HSE06 predicts that AuAlS2 in P63/mmc has a theoretical energy band gap of 2.4 eV.

r2SCAN+rVV10 predicts that In4Se in I4/m has a mean atomic volume of 25 Å³ per atom.

r2SCAN predicts that the (11-22) surface of LiPd in P-6m2 has a surface energy per unit area of 1.3 J m-2.

Experimentally, Co2Si (Pnma) has a formation enthalpy of -27.6 kcal/mol (298 K, listed as formation energy). r2SCAN gives Co2Si (dicobalt silicide) in Pnma (spin-restricted) a ΔEf of -0.3 eV per atom.

r2SCAN+rVV10 predicts that the F interstitial in Zn4Te3Se in P-43m has a ΔV on adding one F atom of 1.3 Å^3 and a change in total magnetic moment of the cell on adding one F atom of 0.00 μ_B.

r2SCAN gives the Se interstitial in Hf5CN4 in R-3m a change in total magnetic moment of the cell on adding one Se atom of 0.00 μ_B.

r2SCAN+rVV10 gives a neutral Ba vacancy defect in BaPd2Cd3 in P6/mmm a total magnetic moment difference (cell with one vacancy minus perfect cell) of 0.00 μ_B.

r2SCAN gives InGa(BO3)2 in R-3 a modulus of rigidity (G) of 94 GPa and a tensile modulus of 243 GPa.

r2SCAN gives CaHf3N4 in Pm-3m a bulk modulus of 242 GPa.

HSE06 predicts that Zr2TiO6 in P42/mnm has a theoretical energy band gap of 4.2 eV.

HSE06 predicts that CaCrO3 in Pnma has a net spin moment of 0.0 Bohr magnetons per atom.

r2SCAN+U predicts that Mn2GaSbO6 in R3 has a maximum on-site magnetic moment of 4.21 μ_B, a magnetisation μ0M of 0.00 T and an energy advantage of parallel spin alignment over the best alternative arrangement of -24 meV per magnetic atom.

r2SCAN predicts that SmMg2Si2 in P4/mmm has a ΔEf of -0.5 eV per atom.

r2SCAN predicts that Ga16MoSi15O48 in P312 has a bulk modulus of 154 GPa.

r2SCAN+rVV10 predicts that a (01-12)-oriented surface of rhombohedral silver antimony ditelluride has a surface energy per unit area of 0.4 J m-2.

r2SCAN gives LiAgTiF6 in P321 a net spin moment of 0.0 Bohr magnetons per atom.